DFT results

* AgSnP (R3m): DFT (PBEsol) electron effective mass 0.20 m₀
* AgGaP2Se2S4 (P1): HSE06+D3(BJ) electron effective mass 0.30 m₀
* Al2Ga2As3Sb (Amm2): HSE06 hybrid DFT electron effective mass 0.12 m₀
* BaGa2Se2Te2 (Cccm): TASK electron effective mass 0.37 m₀
* BaCa2I6 (R-3m): r²SCAN+rVV10 electron effective mass 0.89 m₀
* NaSrP (R-3m): r2SCAN meta-GGA electron effective mass 0.22 m₀
* PbHg2ZnTe4 (Pmm2): HSE06 hybrid DFT electron effective mass 0.18 m₀
* CdGe2ZnO4 (Pm): DFT (PBEsol) electron effective mass 0.57 m₀